DFT results

crystal & method & remark & closest Mo(ads)–Si(surf) contact [Å] & shortest Mo-Mo bond length at the adsorbate/surface interface [Å] & closest I(ads)–Si(surf) contact [Å] & closest I(ads)–Mo(surf) contact [Å] & maximum Mo-I bond length within the adsorbate [Å] \\
\hline
Si-terminated MoSi2(10-11) slab (hexagonal bulk structure) with MoI3 adsorbed & rev-vdW-DF2 & the surface itself rearranges; some starts fell apart, so it may be short-lived & 2.35 & 2.76 & 2.71 & 2.88 & 2.92 \\